Br-adsorbed Al(111) (θ = 4.8 Br/nm², initially adsorbate-free surface) (0.83 nm² cell) was studied in r2SCAN+rVV10 (remark: a rebuilt layer, which a real surface needn't reach; from a provisional projection), where its ICOHP_avg before modification (unbroken backbonds to Al neighbors, lifted surface Al coordinated to 3 added Br) equals -2.21 eV and its average ICOHP of the intact back bonds to Al after modification, for a lifted surface Al atom bonded to 3 added Br equals -3.94 eV.